Simulation summary

[LDA] wurtzite AlN with Ca on 16.7% of the cation sites and Hf on 16.7% of the cation sites, (0001) film at -3% biaxial strain, one quasi-random Al32Ca8Hf8N48 cell (remark: not checked against measurements): a-axis lattice parameter = 3.179 Å, cell parameter c = 5.247 Å
[HSE06] Al,Si-codoped polar orthorhombic (Pca2_1) HfO2 with Al on 6.25% and Si on 3.12% of the cation sites and compensating vacancies on 1.56% of the O sites, σ = 0, single SQS configuration, Hf29Al2SiO63 (remark: not checked against measurements; the polar phase is strongly distorted; uncertain, as one strain is very soft): bulk modulus (Voigt–Reuss–Hill average) = 178 GPa, Hill-averaged shear modulus = 64 GPa
[rev-vdW-DF2//r2SCAN+rVV10] Cl-covered Mo(100) at a coverage of 5.1 Cl atoms/nm², starting from the clean surface, reaction Cl(g) → Cl(surface), A = 0.79 nm² per surface cell (remark: r2SCAN+rVV10 missed its lab check; a rebuilt layer, which a real surface needn't reach; r2SCAN+rVV10's magnetism here may be an artefact): average ΔE of reaction over the coverage range from zero to the present coverage = -4.58 eV
[r²SCAN] melt-quenched amorphous InGaZnO4 (quench rate 3 K/ps), O atom (bonded to 1 In, 1 Ga and 1 Zn; 2.75 Å from the defect) at interstitial H (charge -1; as a hydroxyl; nearest metals Zn at 2.2 Å, In at 2.6 Å, Ga at 2.6 Å, In at 2.7 Å and In at 2.8 Å) (remark: such values missed their lab check; a learned potential made the glass; metals trap two of the electrons, and in HSE06 such forms are almost never as stable as charge +1; includes a lasting rearrangement of the glass): oxygen-17 quadrupolar coupling C_Q = 4.10 MHz, asymmetry parameter of the nuclear quadrupole interaction = 0.62
[PBEsol] SrTiO3 perovskite, (110) epilayer, biaxial strain +1%, SG Cc (remark: not checked against measurements): frequency of the lowest optical mode at Γ in the 20-atom cell without LO-TO splitting = 34 cm^-1, frequency of the highest zone-center optical mode (20 atoms per cell, no LO/TO splitting) = 810 cm^-1
[PBEsol on HSE06 geometries] silicon, complex of N at a substitutional site and Al at a substitutional site (NSi–AlSi), charge -1, spin 1/2, about Cs symmetry, nucleus: Si with 3 Si at 2.33 Å, with the most spin (remark: the isotropic part lacks core polarization): ²⁹Si Fermi contact term = -175 MHz, axial spin-dipolar term b of the ²⁹Si A-tensor (A∥ = a_iso + 2b) = -44.2 MHz
[PW6B95-D3(BJ)//ωB97X-D3(BJ)] the gas-phase reaction MoOF4 + SiH(OSiH3)3 → MoO(Si(OSiH3)3)F3 + HF, second reactant: a molecular model of a hydride; surface modeled: silica (remark: not checked against measurements; another of the model's groups binds in the highest saddle, which may lie too low): enthalpy of activation at 298 K (singlet pathway, from separated reactants) = 144.2 kJ mol⁻¹
[RPBE//rev-vdW-DF2] reaction Ru(cyclo[CH2CHCHCHCHCH])(PhEt)* → Ru(PhEt)* + cyclo[CH2CHCHCHCHCH]* on Ru(10-15), PhEt: ethylbenzene (remark: the barrier may be far too high, as the path may not begin at the reactant's lowest pose; no saddle, as the path falls straight to the products): barrier along the proposed path, relative to the adsorbed reactant = 0.25 eV
[r2SCAN+rVV10//rev-vdW-DF2] SiHCl2(ads) on W(110) (remark: the same calculation in rev-vdW-DF2 missed its lab check; some starts fell apart, so it may be short-lived): formation energy w.r.t. HCl(g) + SiH4(g) + H2(g) = -4.16 eV
[r2SCAN on r2SCAN+rVV10 geometries] dried non-crystalline SiO2 with strained, surface-exposed Si and free OH at an areal density of 1.4 nm⁻², surface O atom (bonded to 2 Si, and to Zr of the adsorbate; 1.4 Å below the adsorbate-free surface's top heavy atom) beside reacted Zr(NEtMe)4 (split into C9H24N3Zr (on O and Si) and C3H8N (on Si)), surface concentration Γ = 0.69 nm⁻² (remark: one small patch, and a learned potential made the glass; the surface is metastable, as it has a lower form; other products may be lower): Q_Bader of O (ground state) = -1.62 e, net Bader charge of the core-ionized oxygen atom, core-hole charge included = -0.94 e
[r2SCAN+rVV10] t-phase Hf0.5Zr0.5O2 (P42/nmc) with 3.12% Ba (cation-site basis) and 1.56% compensating O vacancies (O-site basis), film constrained in plane to the (111) net of the polar phase, biaxially strained by +1%, own lowest-energy orientation, alloy modeled by one Zr16Hf15BaO63 SQS (remark: the tetragonal cell is distorted, and is tetragonal only on average): mean qB(Ba) = 1.54 e, mean qB(Hf) = 2.73 e, mean qB(Zr) = 2.69 e, mean qB(O) = -1.36 e
[HSE06] zinc-blende BP (space group F-43m), H on P's site (remark: a charge may not be stable): highest stable defect charge state = 2 e
[transition-state theory on r2SCAN+rVV10] OSG network (SiCOH) of composition Si32C16O48H32 whose bridging units are 25% CH2, reaction Si-C + HCl → Si-Cl + H-C of one molecule with one Si-C bond, at one 1.87 Å Si–C linkage selected for a low-energy saddle point, target Si bonded to 2 O and 2 C, leaving C to 2 H and 2 Si, with Si–C–X angles of 109°, 110° and 111° (remark: not checked against measurements; the glass is a bond-switching model; no tunnelling or back reaction): log10 of the pre-exponential factor in s⁻¹ at 900 °C, including the zero-point contribution = 12.9
[HSE06 on r2SCAN+rVV10 geometries] monoclinic (P21/c) ZrO2 with Ga on 6.25% of the cation sites and Ta on 6.25% of the cation sites, stress-free, one quasi-random Zr28Ga2Ta2O64 cell (remark: not checked against measurements): computed electronic band gap (counting any defect levels) = 5.07 eV
[r²SCAN] BeO (space group P63mc), slip by 1/3[-12-10] on (10-10), between atomic planes 1.51 Å apart, under 3% compressive strain along the plane's normal, counting the work against that constant stress: length of the slip vector, b = 2.691 Å
[transition-state theory on optB88-vdW//r2SCAN+rVV10] amorphous Al2O3 with 7.2 OH per nm², reaction OH* + BuCCH → C6H9* + H2O (BuCCH = 1-hexyne), 1.11 nm² cell, gas at 10 Pa (remark: not checked against measurements; one patch of a glass that a learned potential made; the slab has a lower form): Ea for desorption of the gaseous product (Arrhenius, 250 °C) = 0.97 eV, base-10 logarithm of the product desorption rate constant in s⁻¹ at 250 °C = 7.4